Relaxed structures from a DFT study of an adlayer of OH on Al-terminated D023-ZrAl3(110)

They can include metastable forms and reference structures, such as a clean host or a free molecule. Learned potentials proposed many of the starting structures, and made any amorphous part.

A slab (Al66H6O6Zr18), relaxed in rev-vdW-DF2 with the first 48 atoms held:
96
Lattice="12.1265 0 0 -0.2084 12.1247 0 0 0 25" pbc="T T F"
Al 6.063 0 6
Al 0.993 1.01 6
Al 8.05 2.021 6
Al 2.979 3.031 6
Al 10.036 4.042 6
Al 4.966 5.052 6
Al -0.104 6.062 6
Al 6.952 7.073 6
Al 1.882 8.083 6
Al 8.938 9.094 6
Al 3.869 10.104 6
Al 10.925 11.114 6
Al 3.529 0.505 7.417
Zr 10.662 1.439 7.417
Zr 5.437 2.602 7.417
Al 0.444 3.537 7.417
Al 7.502 4.546 7.417
Zr 2.508 5.481 7.417
Zr 9.41 6.644 7.417
Al 4.416 7.579 7.417
Al 11.474 8.588 7.417
Zr 6.481 9.523 7.417
Zr 1.256 10.685 7.417
Al 8.389 11.62 7.417
Al 6.063 0 8.834
Al 0.993 1.01 8.834
Al 8.05 2.021 8.834
Al 2.979 3.031 8.834
Al 10.036 4.042 8.834
Al 4.966 5.052 8.834
Al -0.104 6.062 8.834
Al 6.952 7.073 8.834
Al 1.882 8.083 8.834
Al 8.938 9.094 8.834
Al 3.869 10.104 8.834
Al 10.925 11.114 8.834
Zr 3.451 0.581 10.25
Al 10.584 1.516 10.25
Al 5.515 2.525 10.25
Zr 0.522 3.46 10.25
Zr 7.423 4.623 10.25
Al 2.43 5.558 10.25
Al 9.488 6.567 10.25
Zr 4.495 7.502 10.25
Zr 11.396 8.665 10.25
Al 6.403 9.599 10.25
Al 1.334 10.608 10.25
Zr 8.467 11.543 10.25
Al 6.065 0.025 11.61
Al 8.05 2.039 11.615
Al 10.003 4.031 11.622
Al 12.002 6.072 11.611
Al 1.88 8.1 11.601
Al 3.857 10.109 11.595
Al 1.006 1.016 11.724
Al 2.971 3.027 11.729
Al 4.985 5.071 11.746
Al 6.931 7.068 11.716
Al 8.939 9.112 11.711
Al 10.914 11.089 11.738
Zr 10.667 1.421 13.019
Zr 5.445 2.607 13.07
Zr 2.498 5.506 13.087
Zr 9.408 6.652 13.061
Zr 6.447 9.554 13.06
Zr 1.258 10.674 13.07
Al 0.385 3.586 13.231
Al 7.455 4.609 13.199
Al 11.408 8.639 13.249
Al 3.442 0.59 13.271
Al 4.427 7.601 13.257
Al 8.364 11.619 13.271
Al 6.007 0.01 14.289
Al 7.967 2.018 14.313
Al 10.022 4.148 14.331
Al 12.007 6.121 14.296
Al 1.852 8.099 14.273
Al 3.852 10.141 14.268
Al 0.881 1.087 14.605
Al 2.905 3.138 14.603
Al 4.834 5.155 14.642
Al 6.989 7.146 14.55
Al 8.868 9.075 14.55
Al 10.812 11.24 14.633
O 4.618 3.416 15.433
O 0.418 11.494 15.433
O 9.167 2.913 15.549
O 1.942 2.066 15.843
H 5.241 2.756 15.83
O 6.021 6.05 15.805
O 9.926 10.068 15.825
H 1.081 10.873 15.827
H 9.829 2.261 15.881
H 6.593 5.485 16.36
H 10.499 9.507 16.384
H 1.472 2.54 16.557

A slab (Al66H12O12Zr18), relaxed in rev-vdW-DF2 with the first 48 atoms held:
108
Lattice="12.1265 0 0 -0.2084 12.1247 0 0 0 25" pbc="T T F"
Al 6.063 0 6
Al 0.993 1.01 6
Al 8.05 2.021 6
Al 2.979 3.031 6
Al 10.036 4.042 6
Al 4.966 5.052 6
Al -0.104 6.062 6
Al 6.952 7.073 6
Al 1.882 8.083 6
Al 8.938 9.094 6
Al 3.869 10.104 6
Al 10.925 11.114 6
Al 3.529 0.505 7.417
Zr 10.662 1.439 7.417
Zr 5.437 2.602 7.417
Al 0.444 3.537 7.417
Al 7.502 4.546 7.417
Zr 2.508 5.481 7.417
Zr 9.41 6.644 7.417
Al 4.416 7.579 7.417
Al 11.474 8.588 7.417
Zr 6.481 9.523 7.417
Zr 1.256 10.685 7.417
Al 8.389 11.62 7.417
Al 6.063 0 8.834
Al 0.993 1.01 8.834
Al 8.05 2.021 8.834
Al 2.979 3.031 8.834
Al 10.036 4.042 8.834
Al 4.966 5.052 8.834
Al -0.104 6.062 8.834
Al 6.952 7.073 8.834
Al 1.882 8.083 8.834
Al 8.938 9.094 8.834
Al 3.869 10.104 8.834
Al 10.925 11.114 8.834
Zr 3.451 0.581 10.25
Al 10.584 1.516 10.25
Al 5.515 2.525 10.25
Zr 0.522 3.46 10.25
Zr 7.423 4.623 10.25
Al 2.43 5.558 10.25
Al 9.488 6.567 10.25
Zr 4.495 7.502 10.25
Zr 11.396 8.665 10.25
Al 6.403 9.599 10.25
Al 1.334 10.608 10.25
Zr 8.467 11.543 10.25
Al 6.037 0.004 11.604
Al 8.016 2.027 11.624
Al 10.036 4.08 11.615
Al 1.876 8.097 11.639
Al 1.007 1.039 11.744
Al 2.97 3.03 11.726
Al 4.979 5.085 11.729
Al 12.002 6.064 11.7
Al 6.948 7.079 11.705
Al 8.962 9.13 11.746
Al 3.835 10.096 11.705
Al 10.915 11.114 11.728
Zr 6.454 9.569 13.013
Zr 10.623 1.482 13.057
Zr 5.434 2.63 13.056
Al 0.394 3.596 13.124
Zr 2.486 5.509 13.071
Zr 9.395 6.678 13.081
Al 4.386 7.616 13.113
Zr 1.264 10.703 13.102
Al 3.484 0.583 13.175
Al 7.418 4.653 13.247
Al 11.42 8.663 13.187
Al 8.35 11.691 13.213
Al 6.147 0.19 14.272
Al 8.059 2.121 14.324
Al 10.017 4.083 14.354
Al 2.033 8.262 14.406
Al 0.734 1.172 14.619
Al 2.88 3.175 14.629
Al 4.821 5.167 14.605
Al 6.817 7.255 14.584
Al 8.704 9.265 14.601
Al 10.818 11.234 14.62
Al 11.478 6.439 15.063
O 1.226 6.684 15.14
Al 3.361 10.611 15.148
O 5.218 10.863 15.269
O 8.528 7.547 15.371
O 0.378 11.583 15.403
O 4.596 3.463 15.468
H 1.832 6.004 15.546
H 5.861 10.132 15.499
O 2.007 1.946 15.758
H 5.277 2.806 15.769
O 11.155 4.72 15.799
O 5.907 6.145 15.84
O 3.152 8.85 15.85
O 9.976 10.009 15.768
H 9.25 7.27 16.02
H 3.932 8.287 16.028
H 11.857 4.089 16.056
H 1.058 11.309 16.087
H 2.529 1.208 16.191
H 10.509 9.272 16.178
H 6.479 5.597 16.414
O 10.879 7.427 16.488
O 2.731 11.581 16.56
H 11.085 7.099 17.38
H 3.011 11.323 17.454

A slab (Al66H12O12Zr18), relaxed in rev-vdW-DF2 with the first 48 atoms held:
108
Lattice="12.1265 0 0 -0.2084 12.1247 0 0 0 25" pbc="T T F"
Al 6.063 0 6
Al 0.993 1.01 6
Al 8.05 2.021 6
Al 2.979 3.031 6
Al 10.036 4.042 6
Al 4.966 5.052 6
Al -0.104 6.062 6
Al 6.952 7.073 6
Al 1.882 8.083 6
Al 8.938 9.094 6
Al 3.869 10.104 6
Al 10.925 11.114 6
Al 3.529 0.505 7.417
Zr 10.662 1.439 7.417
Zr 5.437 2.602 7.417
Al 0.444 3.537 7.417
Al 7.502 4.546 7.417
Zr 2.508 5.481 7.417
Zr 9.41 6.644 7.417
Al 4.416 7.579 7.417
Al 11.474 8.588 7.417
Zr 6.481 9.523 7.417
Zr 1.256 10.685 7.417
Al 8.389 11.62 7.417
Al 6.063 0 8.834
Al 0.993 1.01 8.834
Al 8.05 2.021 8.834
Al 2.979 3.031 8.834
Al 10.036 4.042 8.834
Al 4.966 5.052 8.834
Al -0.104 6.062 8.834
Al 6.952 7.073 8.834
Al 1.882 8.083 8.834
Al 8.938 9.094 8.834
Al 3.869 10.104 8.834
Al 10.925 11.114 8.834
Zr 3.451 0.581 10.25
Al 10.584 1.516 10.25
Al 5.515 2.525 10.25
Zr 0.522 3.46 10.25
Zr 7.423 4.623 10.25
Al 2.43 5.558 10.25
Al 9.488 6.567 10.25
Zr 4.495 7.502 10.25
Zr 11.396 8.665 10.25
Al 6.403 9.599 10.25
Al 1.334 10.608 10.25
Zr 8.467 11.543 10.25
Al 10.036 4.046 11.623
Al 6.064 0.008 11.652
Al 1 1.04 11.695
Al 8.024 1.999 11.717
Al 2.971 3.03 11.714
Al 4.975 5.074 11.741
Al 11.997 6.056 11.653
Al 6.948 7.066 11.723
Al 1.867 8.103 11.668
Al 8.951 9.116 11.721
Al 3.867 10.109 11.651
Al 10.913 11.13 11.679
Zr 10.639 1.483 13.032
Zr 2.472 5.504 13.021
Zr 1.234 10.73 13.035
Zr 5.421 2.623 13.108
Zr 9.413 6.657 13.06
Al 4.369 7.629 13.146
Zr 6.485 9.527 13.064
Al 8.427 11.611 13.135
Al 3.441 0.596 13.232
Al 0.44 3.525 13.155
Al 7.452 4.616 13.178
Al 11.402 8.686 13.182
Al 6.228 0.19 14.397
Al 10.125 4.213 14.364
Al 3.666 10.125 14.425
Al -0.098 6.137 14.489
Al 1.781 8.154 14.514
Al 10.946 11.219 14.541
Al 0.884 0.995 14.557
Al 2.823 3.204 14.622
Al 4.677 5.234 14.638
Al 6.876 7.19 14.616
Al 8.823 9.201 14.611
Al 7.522 2.509 15.123
O 9.394 2.669 15.16
O 5.192 10.838 15.266
O 4.53 3.514 15.422
O 8.596 7.471 15.443
H 10.008 1.965 15.513
H 5.822 10.184 15.665
O 7.37 0.76 15.833
O 1.933 2.037 15.824
O 11.239 4.875 15.757
O 5.989 5.983 15.757
H 9.232 6.836 15.85
O 0.631 7.334 15.811
O 3.049 8.925 15.756
O 9.991 10.099 15.807
H 8.163 0.201 15.972
H 5.219 3.222 16.084
H 3.702 8.305 16.139
H 11.858 4.245 16.182
H 6.508 5.237 16.181
H 10.605 9.504 16.284
H 2.526 1.478 16.363
O 6.942 3.492 16.545
H 1.108 6.891 16.541
H 7.213 3.215 17.436

A slab (Al66H12O12Zr18), relaxed in rev-vdW-DF2 with the first 48 atoms held:
108
Lattice="12.1265 0 0 -0.2084 12.1247 0 0 0 25" pbc="T T F"
Al 6.063 0 6
Al 0.993 1.01 6
Al 8.05 2.021 6
Al 2.979 3.031 6
Al 10.036 4.042 6
Al 4.966 5.052 6
Al -0.104 6.062 6
Al 6.952 7.073 6
Al 1.882 8.083 6
Al 8.938 9.094 6
Al 3.869 10.104 6
Al 10.925 11.114 6
Al 3.529 0.505 7.417
Zr 10.662 1.439 7.417
Zr 5.437 2.602 7.417
Al 0.444 3.537 7.417
Al 7.502 4.546 7.417
Zr 2.508 5.481 7.417
Zr 9.41 6.644 7.417
Al 4.416 7.579 7.417
Al 11.474 8.588 7.417
Zr 6.481 9.523 7.417
Zr 1.256 10.685 7.417
Al 8.389 11.62 7.417
Al 6.063 0 8.834
Al 0.993 1.01 8.834
Al 8.05 2.021 8.834
Al 2.979 3.031 8.834
Al 10.036 4.042 8.834
Al 4.966 5.052 8.834
Al -0.104 6.062 8.834
Al 6.952 7.073 8.834
Al 1.882 8.083 8.834
Al 8.938 9.094 8.834
Al 3.869 10.104 8.834
Al 10.925 11.114 8.834
Zr 3.451 0.581 10.25
Al 10.584 1.516 10.25
Al 5.515 2.525 10.25
Zr 0.522 3.46 10.25
Zr 7.423 4.623 10.25
Al 2.43 5.558 10.25
Al 9.488 6.567 10.25
Zr 4.495 7.502 10.25
Zr 11.396 8.665 10.25
Al 6.403 9.599 10.25
Al 1.334 10.608 10.25
Zr 8.467 11.543 10.25
Al 10.025 4.044 11.624
Al 11.985 6.046 11.617
Al 1.898 8.126 11.618
Al 3.869 10.12 11.635
Al 6.058 0.014 11.664
Al 1.011 1.041 11.723
Al 8.022 2.01 11.716
Al 2.97 3.032 11.716
Al 4.977 5.073 11.736
Al 6.94 7.064 11.721
Al 8.94 9.114 11.713
Al 10.916 11.123 11.698
Zr 10.652 1.475 13.044
Zr 2.471 5.525 13.043
Zr 9.4 6.654 13.041
Zr 6.475 9.517 13.043
Zr 1.237 10.721 13.037
Zr 5.432 2.625 13.11
Al 0.411 3.589 13.138
Al 4.363 7.644 13.147
Al 8.352 11.652 13.122
Al 3.438 0.603 13.234
Al 7.453 4.619 13.188
Al 11.359 8.712 13.278
Al 6.171 0.175 14.448
Al 10.141 4.24 14.396
Al -0.085 6.173 14.358
Al 1.781 8.093 14.353
Al 3.682 10.069 14.422
Al 0.82 1.113 14.607
Al 2.852 3.213 14.602
Al 4.709 5.229 14.619
Al 6.876 7.206 14.624
Al 8.8 9.204 14.597
Al 10.789 11.273 14.593
Al 7.532 2.508 15.137
O 9.401 2.725 15.242
O 4.536 3.526 15.428
O 5.105 10.867 15.383
H 10.022 1.984 15.502
O 8.588 7.489 15.458
O 0.371 11.529 15.476
H 5.765 10.199 15.704
O 1.942 2.07 15.822
O 11.213 5.079 15.763
O 5.99 5.995 15.756
H 9.241 6.855 15.841
O 2.822 8.968 15.761
H 1.021 10.873 15.822
O 7.351 0.765 15.852
O 9.819 10.212 15.867
H 8.128 0.191 16.012
H 5.235 3.238 16.087
H 6.51 5.254 16.185
H 11.823 4.534 16.303
H 3.365 8.388 16.337
H 2.527 1.51 16.369
H 10.356 9.695 16.499
O 6.927 3.495 16.55
H 7.207 3.223 17.441

A slab (Al66H12O12Zr18), relaxed in rev-vdW-DF2 with the first 48 atoms held:
108
Lattice="12.1265 0 0 -0.2084 12.1247 0 0 0 25" pbc="T T F"
Al 6.063 0 6
Al 0.993 1.01 6
Al 8.05 2.021 6
Al 2.979 3.031 6
Al 10.036 4.042 6
Al 4.966 5.052 6
Al -0.104 6.062 6
Al 6.952 7.073 6
Al 1.882 8.083 6
Al 8.938 9.094 6
Al 3.869 10.104 6
Al 10.925 11.114 6
Al 3.529 0.505 7.417
Zr 10.662 1.439 7.417
Zr 5.437 2.602 7.417
Al 0.444 3.537 7.417
Al 7.502 4.546 7.417
Zr 2.508 5.481 7.417
Zr 9.41 6.644 7.417
Al 4.416 7.579 7.417
Al 11.474 8.588 7.417
Zr 6.481 9.523 7.417
Zr 1.256 10.685 7.417
Al 8.389 11.62 7.417
Al 6.063 0 8.834
Al 0.993 1.01 8.834
Al 8.05 2.021 8.834
Al 2.979 3.031 8.834
Al 10.036 4.042 8.834
Al 4.966 5.052 8.834
Al -0.104 6.062 8.834
Al 6.952 7.073 8.834
Al 1.882 8.083 8.834
Al 8.938 9.094 8.834
Al 3.869 10.104 8.834
Al 10.925 11.114 8.834
Zr 3.451 0.581 10.25
Al 10.584 1.516 10.25
Al 5.515 2.525 10.25
Zr 0.522 3.46 10.25
Zr 7.423 4.623 10.25
Al 2.43 5.558 10.25
Al 9.488 6.567 10.25
Zr 4.495 7.502 10.25
Zr 11.396 8.665 10.25
Al 6.403 9.599 10.25
Al 1.334 10.608 10.25
Zr 8.467 11.543 10.25
Al 6.06 0.01 11.648
Al 10.027 4.042 11.613
Al 3.863 10.104 11.639
Al 1.015 1.03 11.732
Al 8.024 1.993 11.72
Al 2.971 3.029 11.725
Al 4.983 5.072 11.737
Al 11.995 6.075 11.653
Al 6.937 7.08 11.692
Al 1.882 8.11 11.661
Al 8.935 9.12 11.696
Al 10.921 11.106 11.707
Zr 2.488 5.514 13.019
Zr 9.38 6.668 13.01
Zr 6.458 9.546 13.044
Zr 10.654 1.449 13.052
Zr 5.439 2.633 13.111
Al 4.418 7.613 13.147
Zr 1.244 10.698 13.066
Al 8.398 11.583 13.134
Al 3.461 0.59 13.225
Al 0.41 3.588 13.172
Al 7.471 4.616 13.192
Al 11.402 8.637 13.195
Al 10.102 4.186 14.335
Al 6.24 0.192 14.392
Al 3.703 10.078 14.397
Al -0.056 6.142 14.482
Al 1.836 8.112 14.504
Al 8.86 9.033 14.547
Al 0.829 1.103 14.609
Al 2.861 3.23 14.615
Al 4.699 5.269 14.649
Al 6.997 7.136 14.566
Al 10.793 11.245 14.602
Al 7.517 2.496 15.143
O 9.383 2.677 15.187
O 5.247 10.79 15.215
O 4.556 3.538 15.417
O 0.385 11.514 15.46
H 10.011 1.999 15.56
H 5.878 10.15 15.637
O 11.018 5.091 15.721
O 7.369 0.741 15.845
O 1.987 2.034 15.799
O 6.002 6.02 15.768
O 0.69 7.303 15.825
O 3.087 8.916 15.771
O 9.93 10.05 15.801
H 1.051 10.861 15.79
H 8.166 0.183 15.965
H 5.253 3.256 16.084
H 6.514 5.284 16.206
H 10.413 5.679 16.223
H 3.733 8.31 16.189
H 2.587 1.466 16.322
H 10.546 9.473 16.296
H 1.177 6.804 16.513
O 6.917 3.457 16.57
H 7.163 3.154 17.46

A slab (Al66H15O15Zr18), relaxed in rev-vdW-DF2 with the first 48 atoms held:
114
Lattice="12.1265 0 0 -0.2084 12.1247 0 0 0 25" pbc="T T F"
Al 6.063 0 6
Al 0.993 1.01 6
Al 8.05 2.021 6
Al 2.979 3.031 6
Al 10.036 4.042 6
Al 4.966 5.052 6
Al -0.104 6.062 6
Al 6.952 7.073 6
Al 1.882 8.083 6
Al 8.938 9.094 6
Al 3.869 10.104 6
Al 10.925 11.114 6
Al 3.529 0.505 7.417
Zr 10.662 1.439 7.417
Zr 5.437 2.602 7.417
Al 0.444 3.537 7.417
Al 7.502 4.546 7.417
Zr 2.508 5.481 7.417
Zr 9.41 6.644 7.417
Al 4.416 7.579 7.417
Al 11.474 8.588 7.417
Zr 6.481 9.523 7.417
Zr 1.256 10.685 7.417
Al 8.389 11.62 7.417
Al 6.063 0 8.834
Al 0.993 1.01 8.834
Al 8.05 2.021 8.834
Al 2.979 3.031 8.834
Al 10.036 4.042 8.834
Al 4.966 5.052 8.834
Al -0.104 6.062 8.834
Al 6.952 7.073 8.834
Al 1.882 8.083 8.834
Al 8.938 9.094 8.834
Al 3.869 10.104 8.834
Al 10.925 11.114 8.834
Zr 3.451 0.581 10.25
Al 10.584 1.516 10.25
Al 5.515 2.525 10.25
Zr 0.522 3.46 10.25
Zr 7.423 4.623 10.25
Al 2.43 5.558 10.25
Al 9.488 6.567 10.25
Zr 4.495 7.502 10.25
Zr 11.396 8.665 10.25
Al 6.403 9.599 10.25
Al 1.334 10.608 10.25
Zr 8.467 11.543 10.25
Al 6.057 0.018 11.631
Al 10.037 4.037 11.637
Al 1.846 8.085 11.631
Al 3.849 10.094 11.637
Al 8.03 2.015 11.711
Al 4.99 5.053 11.727
Al 12.007 6.048 11.723
Al 6.94 7.083 11.7
Al 8.942 9.14 11.748
Al 10.938 11.137 11.678
Al 1.016 1.046 11.786
Al 2.985 3.019 11.759
Zr 10.628 1.482 13.048
Zr 2.502 5.509 13.004
Zr 9.401 6.681 13.029
Zr 6.468 9.526 13.005
Al 3.619 0.444 13.083
Zr 5.468 2.612 13.093
Al 11.442 8.668 13.134
Zr 1.227 10.701 13.111
Al 8.31 11.658 13.111
Al 0.466 3.527 13.163
Al 7.5 4.561 13.169
Al 4.449 7.618 13.311
Al 1.937 8.208 14.3
Al 10.199 4.233 14.391
Al 3.881 10.149 14.394
Al 6.131 0.045 14.533
Al 4.795 5.136 14.55
Al 10.747 11.186 14.472
Al 7.073 7.055 14.709
Al 7.558 2.435 15.135
O 9.434 2.67 15.146
Al 11.394 6.584 15.098
Al 0.326 1.299 15.214
Al 2.547 3.613 15.171
H 2.732 1.208 15.333
O 1.1 6.853 15.33
Al 9.385 8.424 15.279
O 0.38 11.529 15.337
O 4.44 3.472 15.413
O 2.062 1.859 15.662
O 6.037 5.857 15.732
O 9.927 10.153 15.83
O 4.725 11.227 15.762
H 8.197 0.146 15.905
O 7.392 0.704 15.878
H 10.055 2.309 15.872
O 11.174 4.912 15.887
H 1.56 6.15 15.877
H 0.904 10.981 15.963
H 5.09 3.19 16.112
O 7.748 8.179 16.14
H 12.016 4.497 16.214
H 6.527 5.103 16.179
O 6.932 3.409 16.546
O 10.637 7.634 16.499
H 5.174 10.762 16.494
O 11.458 1.768 16.638
O 1.744 4.473 16.561
H 7.21 8.863 16.584
H 10.454 10.072 16.649
H 10.275 7.084 17.217
H 11.826 2.238 17.403
H 7.195 3.129 17.439
H 2.019 4.302 17.478

A slab (Al66H15O15Zr18), relaxed in rev-vdW-DF2 with the first 48 atoms held:
114
Lattice="12.1265 0 0 -0.2084 12.1247 0 0 0 25" pbc="T T F"
Al 6.063 0 6
Al 0.993 1.01 6
Al 8.05 2.021 6
Al 2.979 3.031 6
Al 10.036 4.042 6
Al 4.966 5.052 6
Al -0.104 6.062 6
Al 6.952 7.073 6
Al 1.882 8.083 6
Al 8.938 9.094 6
Al 3.869 10.104 6
Al 10.925 11.114 6
Al 3.529 0.505 7.417
Zr 10.662 1.439 7.417
Zr 5.437 2.602 7.417
Al 0.444 3.537 7.417
Al 7.502 4.546 7.417
Zr 2.508 5.481 7.417
Zr 9.41 6.644 7.417
Al 4.416 7.579 7.417
Al 11.474 8.588 7.417
Zr 6.481 9.523 7.417
Zr 1.256 10.685 7.417
Al 8.389 11.62 7.417
Al 6.063 0 8.834
Al 0.993 1.01 8.834
Al 8.05 2.021 8.834
Al 2.979 3.031 8.834
Al 10.036 4.042 8.834
Al 4.966 5.052 8.834
Al -0.104 6.062 8.834
Al 6.952 7.073 8.834
Al 1.882 8.083 8.834
Al 8.938 9.094 8.834
Al 3.869 10.104 8.834
Al 10.925 11.114 8.834
Zr 3.451 0.581 10.25
Al 10.584 1.516 10.25
Al 5.515 2.525 10.25
Zr 0.522 3.46 10.25
Zr 7.423 4.623 10.25
Al 2.43 5.558 10.25
Al 9.488 6.567 10.25
Zr 4.495 7.502 10.25
Zr 11.396 8.665 10.25
Al 6.403 9.599 10.25
Al 1.334 10.608 10.25
Zr 8.467 11.543 10.25
Al 6.058 0.009 11.612
Al 10.044 4.055 11.642
Al 1.851 8.074 11.639
Al 3.846 10.096 11.623
Al 8.032 2.026 11.685
Al 5 5.04 11.719
Al 6.926 7.094 11.693
Al 8.928 9.154 11.75
Al 10.935 11.143 11.679
Al 1.023 1.038 11.797
Al 2.998 2.992 11.768
Al 12.014 6.058 11.774
Zr 10.633 1.511 13.041
Zr 2.539 5.463 12.959
Zr 6.431 9.547 13.023
Al 3.657 0.401 13.121
Zr 5.489 2.594 13.096
Zr 9.361 6.713 13.055
Zr 1.22 10.681 13.124
Al 8.316 11.717 13.071
Al 0.476 3.548 13.174
Al 7.489 4.585 13.176
Al 11.407 8.679 13.153
Al 4.426 7.565 13.27
Al 1.814 8.055 14.323
Al 3.741 9.991 14.303
Al 6.287 0.136 14.442
Al 10.208 4.268 14.396
Al 10.764 11.205 14.458
Al 4.791 5.128 14.578
Al 7.016 7.08 14.668
O 9.44 2.689 15.138
Al 0.309 1.325 15.216
Al 7.574 2.506 15.167
Al 2.485 3.688 15.215
Al 11.246 6.673 15.248
O 5.361 10.624 15.187
H 2.71 1.285 15.296
Al 9.238 8.534 15.27
O 0.364 11.552 15.341
O 4.379 3.535 15.533
O 2.034 1.905 15.671
O 0.897 7.079 15.68
O 6.036 5.887 15.754
H 5.868 10.056 15.808
O 9.735 10.289 15.761
H 10.065 2.316 15.86
O 11.125 4.947 15.912
O 7.328 0.739 15.965
H 8.978 10.875 15.978
H 0.815 11.015 16.028
H 1.372 6.284 16.053
O 7.514 8.41 16.079
H 11.987 4.568 16.24
H 6.551 5.124 16.165
H 4.957 3.24 16.274
O 10.38 7.738 16.543
O 11.434 1.79 16.637
O 7.04 3.492 16.607
O 1.643 4.502 16.608
H 6.893 0.807 16.838
H 7.42 8.16 17.021
H 10.899 8.285 17.16
H 11.793 2.324 17.364
H 7.592 3.493 17.407
H 1.889 4.295 17.526

A slab (Al66H15O15Zr18), relaxed in rev-vdW-DF2 with the first 48 atoms held:
114
Lattice="12.1265 0 0 -0.2084 12.1247 0 0 0 25" pbc="T T F"
Al 6.063 0 6
Al 0.993 1.01 6
Al 8.05 2.021 6
Al 2.979 3.031 6
Al 10.036 4.042 6
Al 4.966 5.052 6
Al -0.104 6.062 6
Al 6.952 7.073 6
Al 1.882 8.083 6
Al 8.938 9.094 6
Al 3.869 10.104 6
Al 10.925 11.114 6
Al 3.529 0.505 7.417
Zr 10.662 1.439 7.417
Zr 5.437 2.602 7.417
Al 0.444 3.537 7.417
Al 7.502 4.546 7.417
Zr 2.508 5.481 7.417
Zr 9.41 6.644 7.417
Al 4.416 7.579 7.417
Al 11.474 8.588 7.417
Zr 6.481 9.523 7.417
Zr 1.256 10.685 7.417
Al 8.389 11.62 7.417
Al 6.063 0 8.834
Al 0.993 1.01 8.834
Al 8.05 2.021 8.834
Al 2.979 3.031 8.834
Al 10.036 4.042 8.834
Al 4.966 5.052 8.834
Al -0.104 6.062 8.834
Al 6.952 7.073 8.834
Al 1.882 8.083 8.834
Al 8.938 9.094 8.834
Al 3.869 10.104 8.834
Al 10.925 11.114 8.834
Zr 3.451 0.581 10.25
Al 10.584 1.516 10.25
Al 5.515 2.525 10.25
Zr 0.522 3.46 10.25
Zr 7.423 4.623 10.25
Al 2.43 5.558 10.25
Al 9.488 6.567 10.25
Zr 4.495 7.502 10.25
Zr 11.396 8.665 10.25
Al 6.403 9.599 10.25
Al 1.334 10.608 10.25
Zr 8.467 11.543 10.25
Al 6.055 0.02 11.635
Al 10.027 4.062 11.635
Al 1.874 8.103 11.635
Al 1.015 1.053 11.746
Al 8.017 2.017 11.696
Al 2.975 3.039 11.713
Al 4.987 5.094 11.746
Al 11.989 6.058 11.696
Al 6.947 7.081 11.713
Al 8.96 9.136 11.746
Al 3.836 10.1 11.696
Al 10.92 11.122 11.713
Zr 10.623 1.489 13.044
Zr 2.469 5.531 13.043
Zr 6.442 9.572 13.043
Zr 5.438 2.639 13.1
Al 0.42 3.576 13.1
Zr 9.411 6.68 13.1
Al 4.393 7.618 13.1
Zr 1.257 10.722 13.1
Al 8.366 11.659 13.1
Al 3.469 0.61 13.178
Al 7.442 4.651 13.178
Al 11.414 8.693 13.178
Al 6.24 0.219 14.384
Al 10.212 4.26 14.384
Al 2.059 8.302 14.384
Al 0.749 1.187 14.605
Al 2.855 3.174 14.607
Al 4.721 5.229 14.605
Al 6.827 7.215 14.607
Al 8.694 9.27 14.605
Al 10.8 11.257 14.607
Al 7.537 2.545 15.116
Al 11.509 6.586 15.116
Al 3.356 10.627 15.116
O 9.403 2.724 15.152
O 1.249 6.766 15.152
O 5.222 10.807 15.152
O 4.553 3.516 15.391
O 8.525 7.558 15.391
O 0.372 11.599 15.391
H 10.013 2.022 15.517
H 1.859 6.064 15.516
H 5.832 10.105 15.516
O 7.362 0.792 15.835
O 2.002 1.966 15.773
O 11.334 4.833 15.835
O 5.974 6.007 15.773
O 3.181 8.875 15.835
O 9.947 10.049 15.773
H 8.154 0.233 15.976
H 0 4.275 15.976
H 3.973 8.316 15.976
H 5.233 3.23 16.066
H 9.206 7.272 16.065
H 1.052 11.313 16.066
H 2.534 1.23 16.195
H 6.507 5.271 16.195
H 10.479 9.313 16.195
O 6.941 3.514 16.54
O 10.913 7.555 16.54
O 2.76 11.596 16.54
H 7.211 3.231 17.43
H 11.181 7.271 17.43
H 3.028 11.313 17.43
